DFT results

Q: What does HISS + transition-state theory with a kT/h prefactor give for an O vacancy near the o-HfO2(100)/a-Al2O3 interface (0.0 Å into the amorphous Al2O3 from interface 1, total charge +1, reaction: H in the O vacancy → the vacancy + H on a nearby anion) (remark: one path at one site in one model; not checked against measurements)?
A: The log10 of the ZPE-corrected forward rate constant in s⁻¹ at 125 °C is -24.2 and the log10 of the ZPE-corrected forward rate constant in s⁻¹ at 400 °C is -8.8.

Task: estimate the HISS + transition-state theory with a kT/h prefactor result for an O dangling bond (backed by three Hf) near the interface of amorphous HfO2 on monolayer MoS2 (1.8 Å into the amorphous HfO2 from interface 1, total charge 0, reaction: O-H → bare O + H on a nearby anion) (remark: one path at one site in one model; not checked against measurements).
Answer: log10 of the ZPE-corrected forward rate constant in s⁻¹ at 125 °C 5.7, log10 of the ZPE-corrected forward rate constant in s⁻¹ at 400 °C 8.9, log10 of the ZPE-corrected reverse rate constant in s⁻¹ at 125 °C -0.5 and log10 of the ZPE-corrected reverse rate constant in s⁻¹ at 400 °C 5.2

Q: What does HSE06 + transition-state theory with a kT/h prefactor give for oxygen vacancy near the a-HfO2/a-SiO2 interface (0.6 Å into the amorphous HfO2 from interface 2, total charge 0, reaction: the O vacancy + H2 → 2 H on its cations) (remark: one path at one site in one model; not checked against measurements)?
A: The log10 of the ZPE-corrected forward rate constant in s⁻¹ at 125 °C is 7.1, the log10 of the ZPE-corrected forward rate constant in s⁻¹ at 400 °C is 9.7, the log10 of the ZPE-corrected reverse rate constant in s⁻¹ at 125 °C is -14.0 and the log10 of the ZPE-corrected reverse rate constant in s⁻¹ at 400 °C is -2.8.

Q: What does RPBE + transition-state theory with a kT/h prefactor give for a Si DB backed by three N atoms near the interface of Si3N4 with the polar faces of Al0.25Ga0.75N (5.1 Å into the amorphous Si3N4 from interface 2, the N face, (000-1), of Al0.25Ga0.75N against Si3N4, total charge 0, reaction: Si-H → bare Si + H on a nearby anion) (remark: one path at one site in one model; not checked against measurements)?
A: The log10 of the ZPE-corrected forward rate constant in s⁻¹ at 125 °C is -10.2, the log10 of the ZPE-corrected forward rate constant in s⁻¹ at 400 °C is -0.5, the log10 of the ZPE-corrected reverse rate constant in s⁻¹ at 125 °C is 6.5 and the log10 of the ZPE-corrected reverse rate constant in s⁻¹ at 400 °C is 9.3.

Q: What does HISS + transition-state theory with a kT/h prefactor give for SiO2/Si(001) interface with a nearby oxygen vacancy (0.1 Å into the Si from interface 1, total charge 0, reaction: Si-Si + HCl → Si-Cl + H-Si) (remark: one path at one site in one model; not checked against measurements)?
A: The log10 of the ZPE-corrected forward rate constant in s⁻¹ at 125 °C is -2.8, the log10 of the ZPE-corrected forward rate constant in s⁻¹ at 400 °C is 3.8, the log10 of the ZPE-corrected reverse rate constant in s⁻¹ at 125 °C is 0.9 and the log10 of the ZPE-corrected reverse rate constant in s⁻¹ at 400 °C is 6.0.

Task: estimate the HSE06 + transition-state theory with a kT/h prefactor result for three-coordinated Si defect (2 × Si, 1 × O neighbors) near the interface of Si(001) with Al2O3 (0.6 Å into the Si from interface 2, the lower (001) face of Si against Al2O3, total charge 0, reaction: Si-H → H in one of that atom's back bonds) (remark: one path at one site in one model; this method missed its lab check).
Answer: log10 of the ZPE-corrected forward rate constant in s⁻¹ at 125 °C -13.0 and log10 of the ZPE-corrected forward rate constant in s⁻¹ at 400 °C -2.2

Task: estimate the HSE06 + transition-state theory with a kT/h prefactor result for a Ge-centred dangling bond with Si₂Ge back-bonds near the SiO2/Si0.5Ge0.5(001) interface with Si0.5Ge0.5 at its own relaxed lattice constant (1.4 Å into the Si0.5Ge0.5 from interface 1, total charge 0, reaction: Ge• + H2O → Ge-OH + H) (remark: one path at one site in one model; the released atom ends up bonded, not free; not checked against measurements).
Answer: log10 of the ZPE-corrected forward rate constant in s⁻¹ at 125 °C -4.9, log10 of the ZPE-corrected forward rate constant in s⁻¹ at 400 °C 2.6, log10 of the ZPE-corrected reverse rate constant in s⁻¹ at 125 °C 3.8 and log10 of the ZPE-corrected reverse rate constant in s⁻¹ at 400 °C 7.8

Q: What does r2SCAN+rVV10 + transition-state theory with a kT/h prefactor give for HfSiO4/Si(001) interface with a nearby oxygen vacancy (0.9 Å into the amorphous HfSiO4 from interface 1, the upper (001) face of Si against HfSiO4, total charge 0, reaction: Si-Si + H2 → Si-H + H-Si) (remark: one path at one site in one model; not checked against measurements)?
A: The log10 of the ZPE-corrected forward rate constant in s⁻¹ at 125 °C is -5.0, the log10 of the ZPE-corrected forward rate constant in s⁻¹ at 400 °C is 2.5, the log10 of the ZPE-corrected reverse rate constant in s⁻¹ at 125 °C is -10.5 and the log10 of the ZPE-corrected reverse rate constant in s⁻¹ at 400 °C is -0.7.

Q: What does r2SCAN+rVV10 + transition-state theory with a kT/h prefactor give for a silicon dangling bond back-bonded to three O atoms near the interface of nitrided SiO2 on Si0.75Ge0.25(110) strained to the Si lattice (6.1 Å into the amorphous SiO2 from interface 1, total charge 0, reaction: Si• + HF → Si-F + H) (remark: one path at one site in one model; the released atom ends up bonded, not free; the reactants have a lower arrangement; not checked against measurements)?
A: The log10 of the ZPE-corrected forward rate constant in s⁻¹ at 125 °C is 4.2 and the log10 of the ZPE-corrected forward rate constant in s⁻¹ at 400 °C is 8.0.

Task: estimate the HISS + transition-state theory with a kT/h prefactor result for a regular O atom near the interface of SiO2 on the polar faces of 4H-SiC (0.9 Å into the amorphous SiO2 from interface 1, the Si face, (0001), of 4H-SiC against SiO2, total charge +1, reaction: H in a bond of the channel → H on the interface's O) (remark: one path at one site in one model; the reactants have a lower arrangement; not checked against measurements).
Answer: log10 of the ZPE-corrected forward rate constant in s⁻¹ at 125 °C 6.6 and log10 of the ZPE-corrected forward rate constant in s⁻¹ at 400 °C 9.4

Q: What does RPBE + transition-state theory with a kT/h prefactor give for an As dangling bond (backed by two Ga and one In) near the interface of Al2O3 on In0.5Ga0.5As(110) (1.0 Å into the In0.5Ga0.5As from interface 1, the upper (110) face of In0.5Ga0.5As against Al2O3, total charge 0, reaction: among the atoms of As• + HCl, a step that breaks As-Ga, Al-O, Al-O, Al-O, Al-Cl and O-H and forms As-Cl, Ga-O, Al-O, Al-H, O-Al, Al-O and Al-H) (remark: one path at one site in one model; a more direct path may be much lower; may include a change elsewhere in the stack; the reactants have a lower arrangement; not checked against measurements)?
A: The log10 of the ZPE-corrected forward rate constant in s⁻¹ at 125 °C is -7.2 and the log10 of the ZPE-corrected forward rate constant in s⁻¹ at 400 °C is 1.2.

Task: estimate the RPBE + transition-state theory with a kT/h prefactor result for intact La–O bond near the amorphous La2O3/amorphous HfO2 interface (0.9 Å into the amorphous HfO2 from interface 1, total charge 0, reaction: La-O + H2 → La-H + H-O) (remark: one path at one site in one model; the H2 is bound to the site; not checked against measurements).
Answer: log10 of the ZPE-corrected forward rate constant in s⁻¹ at 125 °C 7.6, log10 of the ZPE-corrected forward rate constant in s⁻¹ at 400 °C 10.0, log10 of the ZPE-corrected reverse rate constant in s⁻¹ at 125 °C 10.6 and log10 of the ZPE-corrected reverse rate constant in s⁻¹ at 400 °C 11.8

Task: estimate the r2SCAN+rVV10 + transition-state theory with a kT/h prefactor result for a regular Al-O bond in the near-interface region of Al2SiO5 on the (0001) surface of GaN (1.1 Å into the amorphous Al2SiO5 from interface 2, the N face, (000-1), of GaN against Al2SiO5, total charge 0, reaction: Al-O + H2 → Al-H + H-O) (remark: one path at one site in one model; the bonds that change differ from those named; not checked against measurements).
Answer: log10 of the ZPE-corrected forward rate constant in s⁻¹ at 125 °C -3.6 and log10 of the ZPE-corrected forward rate constant in s⁻¹ at 400 °C 3.4

Task: estimate the r2SCAN + transition-state theory with a kT/h prefactor result for an In dangling bond (back-bonded to two P and one O) near the Al2O3/In-terminated InP(001) interface (0.4 Å into the InP from interface 2, the lower cation-terminated (001) face of InP against Al2O3, total charge 0, reaction: In-H → H in one of that atom's back bonds) (remark: one path at one site in one model; the bonds that change differ from those named; not checked against measurements).
Answer: log10 of the ZPE-corrected forward rate constant in s⁻¹ at 125 °C -1.7 and log10 of the ZPE-corrected forward rate constant in s⁻¹ at 400 °C 4.5

Q: What does r2SCAN + transition-state theory with a kT/h prefactor give for a regular Si-N bond near the interface of Si4O5N2 on Si(001) (0.9 Å into the Si from interface 1, total charge 0, reaction: Si-N + H2O → Si-OH + H-N) (remark: one path at one site in one model; an end point may not be fully relaxed; not checked against measurements)?
A: The log10 of the ZPE-corrected forward rate constant in s⁻¹ at 125 °C is -34.0, the log10 of the ZPE-corrected forward rate constant in s⁻¹ at 400 °C is -14.6, the log10 of the ZPE-corrected reverse rate constant in s⁻¹ at 125 °C is -15.0 and the log10 of the ZPE-corrected reverse rate constant in s⁻¹ at 400 °C is -3.4.

Q: What does r2SCAN + transition-state theory with a kT/h prefactor give for a Si dangling bond (backed by one Ge, one O and one Si) near the interface of HfO2/SiO2 on Si0.5Ge0.5(001) strained to Si (0.4 Å into the Si0.5Ge0.5 from interface 4, the lower (001) face of Si0.5Ge0.5 against SiO2, total charge -1, reaction: Si-H + H in a bond of the channel → bare Si + H2) (remark: one path at one site in one model; the bonds that change differ from those named; the same calculation in HSE06 missed its lab check)?
A: The log10 of the ZPE-corrected forward rate constant in s⁻¹ at 125 °C is -3.3, the log10 of the ZPE-corrected forward rate constant in s⁻¹ at 400 °C is 3.6, the log10 of the ZPE-corrected reverse rate constant in s⁻¹ at 125 °C is 6.7 and the log10 of the ZPE-corrected reverse rate constant in s⁻¹ at 400 °C is 9.4.

Q: What does HSE06 + transition-state theory with a kT/h prefactor give for an O vacancy near the interface of GeO2 on Ge(001) (5.1 Å into the amorphous GeO2 from interface 2, total charge 0, reaction: Ge-Ge + H2O → Ge-OH + H-Ge) (remark: one path at one site in one model; may include a change elsewhere in the stack; not checked against measurements)?
A: The log10 of the ZPE-corrected forward rate constant in s⁻¹ at 125 °C is 5.9, the log10 of the ZPE-corrected forward rate constant in s⁻¹ at 400 °C is 9.0, the log10 of the ZPE-corrected reverse rate constant in s⁻¹ at 125 °C is -4.3 and the log10 of the ZPE-corrected reverse rate constant in s⁻¹ at 400 °C is 3.0.